Computed values

We ran r2SCAN on SrCuIn5 [I4mm] and found that its volumetric mass density is 6.76 g/cm³, its E_hull (compound itself excluded from the hull) is 15 meV atom⁻¹, its crystal binding energy relative to isolated atoms is 2.82 eV per atom and its total density of states (TDOS) at EF is 0.26 per eV per atom.

We ran r2SCAN+U+rVV10 on NiSbO(PO4) [P-1] and found that its volumetric mass density is 5.03 g/cm³ and its E_hull (compound itself excluded from the hull) is 58 meV atom⁻¹.

We ran r2SCAN+rVV10 on Ag2SnTe3 [P-3m1] and found that its volumetric mass density is 6.54 g/cm³, its E_hull (compound itself excluded from the hull) is 111 meV atom⁻¹, its crystal binding energy relative to isolated atoms is 2.93 eV per atom and its total density of states (TDOS) at EF is 0.33 per eV per atom.

We ran r2SCAN+U on BaZnFeF7 (barium zinc iron fluoride) [P2_1/c, monoclinic] and found that its volumetric mass density is 4.93 g/cm³ and its E_hull (compound itself excluded from the hull) is -5 meV atom⁻¹.

Measurements on AgInS2 (chalcopyrite, I-42d) find a density of 5 g/cm³ (low-temperature form). We ran r2SCAN on AgInS2 (silver indium sulfide) [Fd-3m, cubic] and found that its volumetric mass density is 5.99 g/cm³, its E_hull (compound itself excluded from the hull) is 48 meV atom⁻¹ and its crystal binding energy relative to isolated atoms is 3.32 eV per atom.

We ran r2SCAN+rVV10 on Ca6Si2N [Fm-3m, cubic] and found that its volumetric mass density is 2.36 g/cm³, its E_hull (compound itself excluded from the hull) is 18 meV atom⁻¹ and its crystal binding energy relative to isolated atoms is 3.75 eV per atom.

We ran r2SCAN on MoAgSi2 (molybdenum silver silicide) [C2/m, monoclinic] and found that its volumetric mass density is 7.10 g/cm³, its E_hull (compound itself excluded from the hull) is 244 meV atom⁻¹, its crystal binding energy relative to isolated atoms is 4.57 eV per atom and its total density of states (TDOS) at EF is 0.41 per eV per atom.

We ran r2SCAN+rVV10 on Hf6AlP2 [I222] and found that its volumetric mass density is 11.76 g/cm³, its E_hull (compound itself excluded from the hull) is -4 meV atom⁻¹, its crystal binding energy relative to isolated atoms is 6.54 eV per atom and its total density of states (TDOS) at EF is 0.27 per eV per atom.

We ran r2SCAN on InNb2N3 [P-6m2] (no spin) and found that its volumetric mass density is 7.38 g/cm³, its crystal binding energy relative to isolated atoms is 5.69 eV per atom and its total density of states (TDOS) at EF is 0.658 per eV per atom.

We ran r2SCAN+rVV10 on Pt3P7 (platinum phosphide) [Pca2_1, orthorhombic] and found that its volumetric mass density is 8.20 g/cm³, its E_hull (compound itself excluded from the hull) is 21 meV atom⁻¹ and its crystal binding energy relative to isolated atoms is 5.02 eV per atom.

When Fe2TiAl intermetallic [Fm-3m, cubic] is calculated with r2SCAN, the volumetric mass density is 6.38 g/cm³, the E_hull (compound itself excluded from the hull) is 43 meV atom⁻¹ and the total density of states (TDOS) at EF is 0.78 per eV per atom.

We ran r2SCAN+U on CaScGaO4 (calcium scandium gallium oxide) [P2_12_12_1, orthorhombic] (NSP calculation) and found that its volumetric mass density is 4.51 g/cm³.

When ReFe4 intermetallic [Fmmm, orthorhombic] is calculated with r2SCAN, the volumetric mass density is 10.86 g/cm³, the crystal binding energy relative to isolated atoms is 5.20 eV per atom and the total density of states (TDOS) at EF is 0.64 per eV per atom.

When Ta2VN5 (tantalum vanadium nitride) [P2_1/c, monoclinic] is calculated with r2SCAN+rVV10, the volumetric mass density is 8.29 g/cm³, the E_hull (compound itself excluded from the hull) is 109 meV atom⁻¹ and the crystal binding energy relative to isolated atoms is 6.83 eV per atom.

We ran r2SCAN+rVV10 on MoSe4 (molybdenum selenide) [P-1, triclinic] and found that its volumetric mass density is 5.62 g/cm³, its E_hull (compound itself excluded from the hull) is 28 meV atom⁻¹ and its crystal binding energy relative to isolated atoms is 3.79 eV per atom.

When Fe6GaGe (iron gallium germanide) [Fm-3m, cubic] is calculated with r2SCAN, the volumetric mass density is 8.16 g/cm³, the E_hull (compound itself excluded from the hull) is -2 meV atom⁻¹, the crystal binding energy relative to isolated atoms is 4.44 eV per atom and the total density of states (TDOS) at EF is 0.43 per eV per atom.

We ran r2SCAN+U on Ni2SiO5 [C2/m] and found that its volumetric mass density is 4.00 g/cm³ and its E_hull (compound itself excluded from the hull) is 26 meV atom⁻¹.

When GaHF4 [P2_1/c, monoclinic] is calculated with r2SCAN+rVV10, the volumetric mass density is 3.87 g/cm³, the E_hull (compound itself excluded from the hull) is 18 meV atom⁻¹ and the crystal binding energy relative to isolated atoms is 3.99 eV per atom.

Experimentally, NiS (millerite, R3m) has a density of 5.5 g/cm³ (specific gravity) and a cohesive energy of 4.12 eV per atom. We ran r2SCAN+rVV10 on NiS [P-3m1] and found that its volumetric mass density is 4.70 g/cm³, its crystal binding energy relative to isolated atoms is 4.38 eV per atom and its total density of states (TDOS) at EF is 0.829 per eV per atom.

When AlGeBi [Cc, monoclinic] is calculated with r2SCAN, the volumetric mass density is 5.88 g/cm³, the E_hull (compound itself excluded from the hull) is 64 meV atom⁻¹, the crystal binding energy relative to isolated atoms is 3.19 eV per atom and the total density of states (TDOS) at EF is 0.00 per eV per atom.

When MoS (molybdenum sulfide) [Pm, monoclinic] (NSP calculation) is calculated with r2SCAN+rVV10, the volumetric mass density is 6.21 g/cm³, the crystal binding energy relative to isolated atoms is 5.21 eV per atom and the total density of states (TDOS) at EF is 0.145 per eV per atom.

We ran r2SCAN+rVV10 on ZnRh2SiS6 [I41/amd] and found that its volumetric mass density is 4.57 g/cm³, its E_hull (compound itself excluded from the hull) is 4 meV atom⁻¹ and its crystal binding energy relative to isolated atoms is 4.40 eV per atom.

When Y2Mn3P4 [Cmce] is calculated with r2SCAN+rVV10, the volumetric mass density is 5.11 g/cm³, the E_hull (compound itself excluded from the hull) is 205 meV atom⁻¹, the crystal binding energy relative to isolated atoms is 4.66 eV per atom and the total density of states (TDOS) at EF is 0.42 per eV per atom.

When LiNb4O5 (lithium niobium oxide) [Pmmn, orthorhombic] (NSP calculation) is calculated with r2SCAN, the volumetric mass density is 6.92 g/cm³, the crystal binding energy relative to isolated atoms is 6.33 eV per atom and the total density of states (TDOS) at EF is 0.226 per eV per atom.

We ran HSE06+D3 on Ti8RuCu2Te (titanium ruthenium copper telluride) [C2/m, monoclinic] and found that its volumetric mass density is 6.81 g/cm³ and its E_hull (compound itself excluded from the hull) is 45 meV atom⁻¹.

We ran r2SCAN on In2N (indium nitride) [P-3m1, trigonal] and found that its volumetric mass density is 7.83 g/cm³, its E_hull (compound itself excluded from the hull) is 258 meV atom⁻¹, its crystal binding energy relative to isolated atoms is 3.00 eV per atom and its total density of states (TDOS) at EF is 0.23 per eV per atom.

When PtSi2O6 [P-3, trigonal] is calculated with r2SCAN, the volumetric mass density is 4.44 g/cm³, the E_hull (compound itself excluded from the hull) is 46 meV atom⁻¹ and the crystal binding energy relative to isolated atoms is 5.74 eV per atom.

We ran r2SCAN+U on PtAu2CrO6 (platinum gold chromium oxide) [Pc, monoclinic] and found that its volumetric mass density is 9.97 g/cm³, its E_hull (compound itself excluded from the hull) is 30 meV atom⁻¹ and its total density of states (TDOS) at EF is 0.30 per eV per atom.

When SrSc2O4 (Pnma) is measured, the density is 4.59 g/cm³. We ran r2SCAN on SrSc2O4 (strontium scandium oxide) [P2_1/m, monoclinic] and found that its volumetric mass density is 3.98 g/cm³ and its crystal binding energy relative to isolated atoms is 6.64 eV per atom.

When TiRu2 intermetallic [Cmcm, orthorhombic] is calculated with r2SCAN, the volumetric mass density is 9.74 g/cm³, the E_hull (compound itself excluded from the hull) is 48 meV atom⁻¹, the crystal binding energy relative to isolated atoms is 6.27 eV per atom and the total density of states (TDOS) at EF is 0.45 per eV per atom.

We ran r2SCAN+U on Cu3NiO5 (copper nickel oxide) [P-1, triclinic] and found that its volumetric mass density is 5.89 g/cm³ and its E_hull (compound itself excluded from the hull) is 76 meV atom⁻¹.

When MgCo2P2 (magnesium cobalt phosphide) [I4/mmm, tetragonal] is calculated with r2SCAN+rVV10, the volumetric mass density is 5.38 g/cm³, the E_hull (compound itself excluded from the hull) is 28 meV atom⁻¹, the crystal binding energy relative to isolated atoms is 4.36 eV per atom and the total density of states (TDOS) at EF is 0.33 per eV per atom.